DFT results

Q: What does LAK on r²SCAN geometries give for an O atom (bonded to 2 Ga and 2 Zn; to 1 Ga and 3 Zn without the defect; 3.64 Å from the defect) at interstitial H (charge -1; as a hydroxyl; nearest metals Zn at 2.4 Å, Ga at 2.5 Å, Ga at 2.5 Å, In at 2.7 Å and Zn at 3.2 Å) in glassy InGaZnO4 (remark: such values missed their lab check; a learned potential made the glass; metals trap two of the electrons, and in HSE06 such forms are almost never as stable as charge +1; includes a lasting rearrangement of the glass; the sign means little, as η is near 1)?
A: The ¹⁷O NMR quadrupolar coupling parameter C_Q is 3.08 MHz.